Calculated properties

We ran DFT (PBEsol) on MgZn2(001) (space group C2/c) (9.7 Å thin film) and found that its surface energy is 0.57 J/m².
We ran DFT (LDA) on ordered PbSe0.4Te0.6(100) (space group Immm) (4.4 Å thin film) (remark: doubtful: it includes the strain energy of another functional's geometry) and found that its surface energy is 0.33 J/m².
When Au3Nb2(110) (space group I4/mmm) (6.1 Å thin film) is calculated with DFT (r2SCAN), the surface energy is 1.73 J/m².
We ran DFT (PBEsol) on the (001) surface of LiRuO3 (space group Pnma) (10.0 Å film) and found that its surface energy is 1.08 J/m².
When Ag2GeMgSe4(100) (space group I-4) (8.9 Å thin film) is calculated with HISS (remark: doubtful: it includes the strain energy of another functional's geometry), the surface energy is 0.59 J/m².
When CsCuS(100) (space group Cmcm) (5.3 Å thin film) is calculated with r2SCAN+SOC (remark: doubtful: it includes the strain energy of another functional's geometry), the surface energy is 0.21 J/m².
We ran SevenNet-0 (machine-learned potential) on the (100) surface of SrNiSiN (space group P4/nmm) (3.7 Å film) and found that its surface energy is 0.78 J/m².
When the (001) surface of scheelite-type CaMoO4 (space group I41/a) (8.5 Å film) is calculated with DFT (LDA), the surface energy is 0.73 J/m².
We ran DFT (PBEsol) on LiN3(11-20) (space group R-3m) (8.1 Å thin film) and found that its surface energy is 0.17 J/m².
When SrTe(10-10) (space group P63/mmc) (11.9 Å thin film) is calculated with PET-OMAD-S+D3(BJ) (machine-learned potential), the surface energy is 0.71 J/m².
When the (100) surface of Zr2TiN (space group Immm) (8.2 Å film) is calculated with DFT (PBEsol), the surface energy is 2.43 J/m².
We ran vdW-DF2 on Ni4Zn(110) (space group I4/m) (7.8 Å thin film) (remark: doubtful: it includes the strain energy of another functional's geometry) and found that its surface energy is 2.01 J/m².
When the (110) surface of RuZn4 (space group I4/m) (4.4 Å film) is calculated with rev-vdW-DF2 (remark: doubtful: it includes the strain energy of another functional's geometry), the surface energy is 1.22 J/m².
When AlY2(010) (space group Pnma) (5.1 Å thin film) is calculated with DFT (PBEsol), the surface energy is 1.13 J/m².
When Al5Ni3PtRu(110) (space group P4mm) (6.3 Å thin film) is calculated with DFT (PBEsol), the surface energy is 1.81 J/m².
When Au2La2Ni(010) (space group C2/m) (6.0 Å thin film) is calculated with hybrid DFT (HSE06) (remark: doubtful: it includes the strain energy of another functional's geometry), the surface energy is 1.05 J/m².